We ran HSE06-D3(BJ)//r2SCAN+rVV10 with a CCSD(T) cluster correction on the etch step (*N)2(*NH)SnF + HF(g) → (*N)2SnF2···*NH2 (HF adding across the Sn-N back bond (to *NH); Sn in place of the reacting Si atom) on β-Si<sub>3</sub>N<sub>4</sub>(0001) surface with 6.0 NH<sub>2</sub> groups and 6.0 NH groups per nm² (simulation cell of 1.50 nm²) (remark: not checked against measurements) and found that its reactant adsorption energy (negative if bound) is -0.71 eV and its energy change on forming the product from the separated reactants is -1.02 eV.
When the reaction OH* + benzotriazole → C6H4N3* + H2O on amorphous HfO<sub>2</sub> with 6.7 OH/nm² (A = 1.19 nm² per cell) is calculated with rev-vdW-DF2//r2SCAN+rVV10 (remark: not checked against measurements; one patch of a glass that a learned potential made), the ΔE<sub>rxn</sub> (separated reactants → separated products, surface annealed) is -0.07 eV.
When an In atom (bonded to 5 O; 3.51 Å from the defect) at interstitial H (charge -1; as H on metal; nearest metals Zn at 1.6 Å, Zn at 1.7 Å, Ga at 2.7 Å, In at 2.9 Å and In at 3.3 Å) in amorphous phase of InGaZnO<sub>4</sub> (3 K/ps quench) is calculated with HSE06 on r2SCAN geometries (remark: such values missed their lab check, which had only other elements; a learned potential made the glass; usually not the lowest form at this charge), the ¹¹⁵In NMR quadrupolar coupling parameter C_Q is -70 MHz.
When the (V<sub>O</sub> + As<sub>Si</sub>) complex in low quartz (SiO<sub>2</sub>) (M<sub>tot</sub> = 0 μ_B at q = +1, M<sub>tot</sub> = 1 μ_B at q = 0, metastable state at q = 0) is calculated with DD-r2SCAN (remark: such values missed their lab check), the vertical electron photoionization energy of the defect in charge state 0 is 6.93 eV and the photon energy of vertical emission on hole capture at charge 0, if radiative is 3.65 eV.
We ran HSE06 on r2SCAN geometries on Ca on Zn's site at the intrinsic stacking fault on (111) in ZnSe (F-43m) (charge 0) (remark: not checked against measurements) and found that its E<sub>seg</sub> at the site nearest the fault plane, negative for binding is -0.084 eV.
When phenol adsorbed on Si(100)-(2×1), with one Cl on each dimer atom (coverage 0.85 per nm², intact) is calculated with r2SCAN+rVV10, the shortest adsorbate-surface C(ads)···Cl(surf) contact (non-bonded) is 3.41 Å.
When an H on metal at an O vacancy holding two H (charge 0) in amorphous In-Ga-Zn oxide (In:Ga:Zn = 2:1:2) is calculated with r2SCAN (remark: such values missed their lab check, which had only other elements; a learned potential made the glass; some sites include a lasting rearrangement of the glass), the magnitude of the ²H NQCC C_Q, 8-site average is 0.065 MHz, the minimum magnitude of the ²H quadrupolar coupling constant C_Q over 8 sites is 0.027 MHz, the max abs(C_Q) for ²H over 8 sites is 0.087 MHz and the site-to-site variation in the absolute ²H quadrupole coupling constant C_Q (1σ, 8 sites) is 0.019 MHz.
When an isolated He⁰–S⁰ atom pair (lowest state found, E(AB) − E(A) − E(B)) is calculated with scalar-relativistic ωB97M-V (remark: not checked against measurements), the interaction potential at an internuclear distance of 2 Å is 0.549 eV, the interaction potential at an internuclear distance of 2.2 Å is 0.269 eV, the interaction potential at an internuclear distance of 2.4 Å is 0.126 eV, the interaction potential at an internuclear distance of 2.6 Å is 0.056 eV and the interaction potential at an internuclear distance of 2.8 Å is 0.024 eV.
When Eu-doped tetragonal (P42/nmc) Hf<sub>0.5</sub>Zr<sub>0.5</sub>O<sub>2</sub> with Eu on 6.25% of cation sites and compensating vacancies on 1.56% of O sites (zero pressure, one Hf<sub>15</sub>Zr<sub>15</sub>Eu<sub>2</sub>O<sub>63</sub> SQS) is calculated with r2SCAN (remark: not checked against measurements; the tetragonal cell is distorted, and is tetragonal only on average), the shortest pseudocubic lattice parameter is 5.115 Å, the intermediate pseudocubic lattice parameter is 5.117 Å and the long-axis lattice parameter of the pseudocubic cell is 5.203 Å.
When an As atom (bonded to 3 N) of gaseous tris(dimethylamino)arsine (As(NMe2)3) (free gas-phase molecule) is calculated with PBEsol ΔSCF on r2SCAN+rVV10 geometries (remark: its lab check passed, but lacked some of these elements; its calibration, in a metal, may not carry over), the arsenic 3d5/2 ionisation energy referred to the vacuum level and calibrated against one measured line is 48.01 eV.
We ran binary-encounter-Bethe (BEB) theory on Hartree-Fock orbitals with an ωB97M-V threshold on gaseous TiCl3(StBu) (name: (tert-butanethiolato)trichlorotitanium) (remark: not checked against measurements; Hartree-Fock's electronic state may differ from DFT's) and found that its σ<sub>ion</sub> (total, electron impact, 70 eV) is 25.1 Å², its σ<sub>ion</sub> (total, electron impact, 100 eV) is 24.4 Å², its σ<sub>ion</sub> (total, electron impact, 200 eV) is 19.2 Å², its σ<sub>ion</sub> (total, electron impact, 500 eV) is 11.2 Å² and its σ<sub>ion</sub> (total, electron impact, 1000 eV) is 6.75 Å².
We ran ωB97M-V/C-PCM//B3LYP-D4 on the aqueous cleavage of the Sn-O bond of Sn(OH)3-OIn(OH)2(H2O) (a cluster model of an oxide of In, Ga, Zn or Sn, such as IGZO or ITO) by HCl (extra explicit H2O: 3, etchant: 1 mol/L, preassociated, pathway: metal binds incoming ligand first) (remark: this method missed its lab check; includes the metal's uptake of water; the metal may hold too few waters; forms with a further bridge, which can be much lower, were left out) and found that its ΔG of the reactant complex vs. separated reactants (25 °C) is -146.9 kJ mol⁻¹, its G<sub>rel</sub> of the 1st TS (forming Sn–Cl bond, 25 °C, zero at separated reactants) is -124.9 kJ mol⁻¹, its Gibbs free energy of the intermediate (bond intact, new non-water ligand on the metal) relative to the separated reactants at 25 °C is -161.1 kJ mol⁻¹, its relative free energy of TS2 at 25 °C (Sn-O cleavage, separated reactants taken as zero) is -85.8 kJ mol⁻¹ and its ΔG of the product complex vs. separated reactants (25 °C) is -106.6 kJ mol⁻¹.
We ran r2SCAN on an isolated [100] nanowire with a diameter of 0.46 nm, made of NiAl (#221) (4-atom Al<sub>2</sub>Ni<sub>2</sub> repeat unit) (remark: the relaxation wasn't fully converged; magnetic here, unlike the bulk, perhaps spuriously) and found that its mean change in bond length after relaxation, relative to the as-cut structure is -2.8 % and its max. NW cross-sectional width (nucleus to nucleus) is 2.9 Å.
We ran r2SCAN on Sb<sub>Ga</sub> in GaAs (net charge +2 e) and found that its Sb off-site displacement Δr is 0.01 Å.
We ran PBEsol ΔSCF on HSE06 geometries on an added N atom (bonded to 3 Si at 1.81 to 1.82 Å; 4.2 Å into the Si from the interface) at N on Si's site with added H (charge 0; 3.5 Å into the Si from the interface) in a stack of SiO<sub>2</sub>/Si(001) interface (remark: atoms' shifts narrowly missed their lab check; one small model of the interface) and found that its N 1s BE (vs. Si VBM, calibrated to one measured peak) is 397.57 eV.
We ran B3LYP-D4/C-PCM on NH<sub>2</sub>O⁻-mediated Si–N bond breaking in the Si(NH<sub>2</sub>)<sub>2</sub>F-NHSiH<sub>3</sub> cluster model of silicon nitride in water (3 added explicit waters, c(etchant) = 1 mol/L, along the associative path) (remark: this method missed its lab check; probably overstates the barrier, as another protonated group would leave first; ωB97M-V's Si-N barriers are far below those from measured etch rates) and found that its free-energy increase ΔG at 25 °C between the two states identified by ωB97M-V as setting the barrier is 68.3 kJ mol⁻¹.